Q: What does r2SCANh give for Ba7Al2Se9 [P312]?
A: The total magnetic moment per atom is 0.00 μB per atom.

Task: estimate the r2SCAN meta-GGA result for Ag9Au17Te [Imm2, orthorhombic].
Answer: total magnetic moment per atom 0.00 μB per atom

Q: What does r2SCAN meta-GGA give for NaHf2TaAl10Si [P4/nmm, tetragonal]?
A: The total magnetic moment per atom is 0.00 μB per atom.

Q: What does r2SCAN meta-GGA give for Nd2MgAg2 [P4/mbm] (remark: 4f moments left out)?
A: The total magnetic moment per atom is 0.00 μB per atom.